First-principles data

an orthorhombic SrV3O9(010) slab [C222_1, orthorhombic] (terminated by 2 O over 2 V, from the bulk band edges) was studied in HSE06, where its electron affinity equals 7.26 eV.